First-principles data

P63/mmc WSe2(0001) on P63mc CdS(0001)A
functional: r2SCAN+rVV10
W_sep: 0.365 J/m^2
shortest film–substrate distance: 3.21 Å
interfacial dipole energy: -0.383 eV

TiIr3(110) [Pm-3m] on top of Au2O3(010) [Fdd2]
functional: r2SCAN+rVV10
remark: this method failed a lab check: work of separation
W_sep: 4.97 J/m^2

MgZr4O9 [C2/m], (311) surface
functional: r²SCAN
specific surface energy: 1.08 J/m^2

Pmn21 Cu2HgSiSe4(110) on P42/nmc ZrO2(101)
functional: r2SCAN+rVV10
W_sep: 0.366 J/m^2
shortest film–substrate distance: 1.99 Å
interfacial dipole energy: 0.0346 eV